Calculated properties

compound; symmetry; method; result
monoclinic thallium lead bromide (Tl2Pb3Br8); C2/m; r2SCAN+SOC; "valence-band spin splitting Δv 0.00 meV; coefficient α of the SOC-induced valence-band spin splitting 0.00 eV Å; CB spin splitting 0.00 meV; linear spin-splitting coefficient of the conduction band 0.00 eV Å"
trigonal Sr3MgGe2O8; P-3m1; r2SCAN+SOC; "valence-band spin splitting Δv 0.00 meV; coefficient α of the SOC-induced valence-band spin splitting 0.00 eV Å; CB spin splitting 0.00 meV; linear spin-splitting coefficient of the conduction band 0.00 eV Å"
Rb2Pb2S3; C2/c; r2SCAN+SOC; "valence-band spin splitting Δv 0.00 meV; coefficient α of the SOC-induced valence-band spin splitting 0.00 eV Å; CB spin splitting 0.00 meV; linear spin-splitting coefficient of the conduction band 0.00 eV Å"
triclinic C7H5Cl2FN2O3; P-1; r2SCAN+SOC; "valence-band spin splitting Δv 0.00 meV; coefficient α of the SOC-induced valence-band spin splitting 0.00 eV Å; CB spin splitting 0.00 meV; linear spin-splitting coefficient of the conduction band 0.00 eV Å"
Ca2NCl; R-3m; r2SCAN+SOC; "valence-band spin splitting Δv 0.00 meV; coefficient α of the SOC-induced valence-band spin splitting 0.00 eV Å; CB spin splitting 0.00 meV; linear spin-splitting coefficient of the conduction band 0.00 eV Å"
orthorhombic Ag8GeTe6; Pmn21; r2SCAN+SOC; "valence-band spin splitting Δv 0.00 meV; coefficient α of the SOC-induced valence-band spin splitting 0.07 eV Å; CB spin splitting 16 meV; linear spin-splitting coefficient of the conduction band 0.54 eV Å"
orthorhombic barium lanthanum gallium telluride (Ba2LaGaTe5); Cmc21; r2SCAN+SOC; "valence-band spin splitting Δv 2 meV; coefficient α of the SOC-induced valence-band spin splitting 0.13 eV Å; CB spin splitting 7 meV; linear spin-splitting coefficient of the conduction band 0.48 eV Å"
monoclinic NaScAt4; P2/m; r2SCAN+SOC; "valence-band spin splitting Δv 0.00 meV; coefficient α of the SOC-induced valence-band spin splitting 0.00 eV Å; CB spin splitting 0.00 meV; linear spin-splitting coefficient of the conduction band 0.00 eV Å"
monoclinic BaGa2O4 (barium gallate); C2; r2SCAN+SOC; "valence-band spin splitting Δv 23 meV; coefficient α of the SOC-induced valence-band spin splitting 0.17 eV Å; CB spin splitting 0.00 meV"
Cs4(HSeO4)2(H3AsO4)(SeO4); P21; r2SCAN+SOC; "valence-band spin splitting Δv 0.00 meV; CB spin splitting 0.00 meV"
tetragonal strontium cerium fluoride (Sr2CeF8); I-42m; r2SCAN+SOC; "valence-band spin splitting Δv 1 meV; CB spin splitting 8 meV"
Sr5Sb2O2; Ima2; r2SCAN+SOC; "valence-band spin splitting Δv 11 meV; coefficient α of the SOC-induced valence-band spin splitting 0.45 eV Å; CB spin splitting 0.00 meV"
GaAl7N8; Cm; r2SCAN+SOC; "valence-band spin splitting Δv 0.00 meV; CB spin splitting 0.00 meV"
orthorhombic zinc platinum oxide (ZnPt3O6); Cmmm; r2SCAN+SOC; "valence-band spin splitting Δv 0.00 meV; coefficient α of the SOC-induced valence-band spin splitting 0.00 eV Å; CB spin splitting 0.00 meV; linear spin-splitting coefficient of the conduction band 0.00 eV Å"
trigonal IrSCl; P3m1; r2SCAN+SOC; "valence-band spin splitting Δv 340 meV; CB spin splitting 340 meV"
orthorhombic strontium rhodium niobium oxide (Sr4RhNbO8); Cmmm; r2SCAN+SOC; "valence-band spin splitting Δv 0.00 meV; coefficient α of the SOC-induced valence-band spin splitting 0.00 eV Å; CB spin splitting 0.00 meV; linear spin-splitting coefficient of the conduction band 0.00 eV Å"